Calculated properties

[rev-vdW-DF2] the reaction HCOOH* + Cl* → HCOO* + HCl* on Mo(321) precovered with 7.2 Cl per nm², 1.11 nm² cell (remark: this method missed its lab check on clean surfaces' barriers; the barrier may be too high, as the path starts above the reactants' lowest state; the layer rearranges into a higher form than its reference, and a lower one may exist; it binds differently on the clean surface): transition-state energy relative to that on the clean surface, both referenced to the gas phase = 1.74 eV
[DD-PBE0 on HSE06 geometries] alpha-quartz SiO2 (P3221), Al on Si's site next to Sn on Si's site, charge 0, spin 1/2, about C1 symmetry, nucleus: Si with 4 O at 1.61 to 1.62 Å, 3.68 Å from the atom with the most spin (remark: HSE06, which gave the structure, may spread the hole too far): Voronoi atomic spin population ρ = 0.000 electrons
[TASK] NH-decorated O vacancy near the interface of orthorhombic HfO2(100) on an amorphous SiO2 layer, in orthorhombic HfO2, 0.3 Å from interface 1 (remark: one site in one model; shallow levels aren't counted; the passivant doesn't stay bonded at the defect; includes a wider rearrangement of the stack; its depth differs with its charge): stable charge state (E_F at VBM of orthorhombic HfO2) = 3 e, stable charge state with the Fermi level at the CBM of orthorhombic HfO2 = 0.00 e
[r²SCAN] cubic Y2O3, yttrium-site germanium next to yttrium-site silicon, charge +2, C1 symmetry, local vibrational mode: the 2nd highest of 4 found about its light atoms (remark: its lab check passed, but had no case like this): mode frequency (harmonic) = 775 cm-1, harmonic vibrational frequency with silicon-30 substituted for the defect's silicon-28 atom = 764 cm-1
[r²SCAN] amorphous Ga-Zn oxide (Ga:Zn = 1:5), O atom (bonded to 4 Zn; 3.06 Å from the defect) at interstitial H (charge -1; as H on metal; nearest metals Zn at 1.6 Å, Ga at 2.6 Å, Zn at 2.7 Å, Zn at 3.0 Å and Ga at 3.0 Å) (remark: such values missed their lab check; a learned potential made the glass; usually not the lowest form at this charge; includes a lasting rearrangement of the glass): ¹⁷O NMR quadrupolar coupling parameter C_Q = -1.65 MHz, asymmetry parameter of the nuclear quadrupole interaction = 0.37
[HSE06 (partly with r2SCAN force constants) + T-matrix and Boltzmann transport] ZnInGaO4 (R3m, rhombohedral), O vacancy, orientational average, 1×10²⁰ cm⁻³ neutral defects on Ga1Zn3-coordinated oxygen sites of the ordered structure (remark: the same calculation in r2SCAN missed its lab check; the real, disordered material conducts heat much less well; probably a little high, from the phonon mesh; a lower structure may have been missed; this charge state may not be the stable one): drop in κ_lat at T = 300 K = 20 %, excess thermal resistivity at 300 K = 10 m K/kW
[r2SCAN+rVV10//rev-vdW-DF2] loss of CH2CHCH2 from Al(CH3CH(CH2)CH3)2(CH2CHCH2)* to give Al(CH3CH(CH2)CH3)2* + CH2CHCH2* on Al-terminated Ni2Al3(10-11) (remark: the same calculation in rev-vdW-DF2 missed its lab check): activation barrier relative to the adsorbed reactant = 0.16 eV, E_a,app (from the gas-phase reactant) = -2.39 eV
[r2SCAN on r2SCAN+rVV10 geometries] hydroxyl-covered (0001) face of alpha-Al2O3 bearing 15.3 bridged OH groups per square nanometre, adsorbed product of the step O-H* + O-BCl2* → (O)2BCl* + HCl (earlier: BCl3 binds at O-H and loses Cl as HCl), adsorbed at a surface density of 0.73 × 10¹⁴ per cm² (remark: the product may have lower forms): change in the vacuum energy level from the adsorbate-free to the adsorbate-covered surface = 0.86 eV